{"formula": "single F-for-O substitution in a low-density model of amorphous InGaZnO4 at 4.75 g/cm³", "case": "mean value over the sites", "xc": "HSE06 (relaxed in HSE06)", "remark": "a learned potential made the glass; not checked against measurements; the sites that gave a value needn't be typical", "reaction energy of filling the O vacancy (negative if favourable) (from ½F2, charge +2 when empty and +1 when filled, Fermi level at the conduction band minimum) [eV]": -4.99}